First-principles data

* β-GaS in P6₃/mmc, temperature: 300, carriers: holes, doping: 19: r2SCAN meta-GGA p-type power factor anisotropy at room temperature (AMSET, best-axis peak over worst-axis value at the same doping) 5.7, peak p-type ZT at room temperature with an assumed lattice thermal conductivity 0.24, valence-band deformation potential 3.4 eV, ε∞ used in AMSET 5.9
* tantalum telluride (Ta₃Te₂) in I4/mmm: r2SCAN+rVV10 crystal density 11.86 g/cc, E_hull (compound itself excluded from the hull) 16 meV atom⁻¹, cohesive energy Ec 6.29 eV/atom, Fermi-level density of states 0.45 per eV per atom
* Mn-Be compound MnBe₂ in P6₃/mmc: r2SCAN, from the optical spectrum plasma frequency of the conduction electrons 1.79 eV
* calcium vanadium oxide (CaV₂O₆) in Pbcn: AMSET without the carriers' screening of phonons (r2SCAN's bands fitted to HSE06's, with spin-orbit coupling) POP share of the total electron scattering rate at 900 K (pure crystal) 98 %, thermoelectric power factor (PF) anisotropy ratio, best/worst axis, with electron doping optimised for the best axis (AMSET, T = 900 K) 14.5, maximum n-type power factor along the best axis at 900 K (AMSET) 3.5 μW/(cm K²), n-type electrical conductivity from AMSET at a carrier density of 10¹⁹ cm⁻³ and T = 900 K 0.00 S/cm, μn from AMSET at 900 K and 10¹⁹ electrons/cm³ 0.0 cm²/(V s)
* Ti₂N₂F in I4/mmm: r2SCAN meta-GGA average volume per atom 10.5 Å^3/atom
* Fe(SO4)F in C2/c: r2SCAN+U net magnetic moment μ 0.00 μ_B/atom
* CuAu-ordered InAlAs2 in P-4m2, temperature: 300, mass of: Al, mass: 114.8: Boltzmann equation in r2SCAN, with Al's mass set to 114.8 share of κ_lat due to interband phonon tunnelling at room temperature (r2SCAN, Boltzmann equation, mass substitution on one element) 0.21 %, 4-phonon to total scattering rate ratio τ_4ph⁻¹/τ_tot⁻¹ for heat-carrying modes with one element's mass rescaled (phonon BTE, r2SCAN, 300 K) 12.3 %, mean free path above which phonons carry half of the heat at room temperature (Boltzmann transport equation, r²SCAN, altered mass for one element) 424.8 nm, κL along a at room temperature (BTE, r2SCAN, one element's mass modified) 28.30 W m⁻¹ K⁻¹, b-axis lattice thermal conductivity at room temperature (BTE, r2SCAN) with the atomic mass of one element changed 28.30 W m⁻¹ K⁻¹, phonon thermal conductivity in the c direction at room temperature from the BTE with r2SCAN force constants and one element assigned a different mass 25.41 W m⁻¹ K⁻¹
* beta-AlF₃: r2SCAN meta-GGA BTE-calculated LTC along the a axis at room temperature using r2SCAN 10.37 W m⁻¹ K⁻¹, component of the lattice thermal conductivity tensor along b at room temperature (DFT-r2SCAN, BTE) 8.87 W m⁻¹ K⁻¹, lattice thermal conductivity along [001] at room temperature obtained by solving the BTE with r2SCAN force constants 13.92 W m⁻¹ K⁻¹, Λ at κ_cum/κL = 0.5 (r2SCAN phonon BTE, 300 K) 9.8 nm, directionally averaged lattice thermal conductivity κl at room temperature for a monoisotopic composition (Peierls–Boltzmann equation, r2SCAN) 11.05 W m⁻¹ K⁻¹, τ_4ph⁻¹/τ_tot⁻¹ for heat-carrying modes (r2SCAN-BTE, T = 300 K) 6.6 % [observed: AlF3 (phase not stated): thermal conductivity 0.31 W/(m K) (cross-plane, 0.194-0.544 um film on sapphire)]
* LaRhTeO6 in P-31c: a fit to the RPA's screening (on r2SCAN's bands) reciprocal screening length 1.39 Å⁻¹
* Y-Pb compound YPb₃ in Pm3̄m, (111) slab: r2SCAN meta-GGA surface formation energy 0.41 J/m²
* Cu-Ag-Sn compound Cu₄AgSn in F4̄3m: r2SCAN meta-GGA net magnetic moment μ 0.00 μ_B/atom
* Ag₂BeGeO₄ in I4̄: HSE06 hybrid DFT κL along a at room temperature (HSE06, BTE) 2.41 W m⁻¹ K⁻¹, BTE-calculated LTC along the b axis at room temperature using HSE06 2.41 W m⁻¹ K⁻¹, κL,c (300 K, BTE, HSE06) 1.74 W m⁻¹ K⁻¹, Λ50 at room temperature (phonon BTE, HSE06) 16.3 nm, Tr(κL)/3 of the isotope-pure crystal at room temperature from the phonon Boltzmann equation with HSE06 2.19 W m⁻¹ K⁻¹, Γ_4ph/Γ_total of heat-carrying modes (300 K, BTE, HSE06) 30.7 %